| Formula | Case | Functional | Remark | Hf 4f7/2 binding energy (referenced to the vacuum level of the adsorbate-free surface, calibrated to one measured line) [eV] |
|---|---|---|---|---|
| hydroxylated (001) face of monoclinic-phase HfO2 bearing 7.6 bridging OH groups per square nanometer | surface Hf atom (bonded to 6 O, and to Cl of the adsorbate; 1.1 Å below the adsorbate-free surface's top heavy atom) beside the adsorbed product of the step O-H* + AlCl3 → O-AlCl2* + HCl, adsorbate coverage of 0.95 per nm² | PBEsol ΔSCF on r²SCAN+rVV10 geometries | its lab check passed, but had no case like this; its calibration, in a metal, may not carry over; the product may have lower forms; less sure for a transition metal in a compound | 21.02 |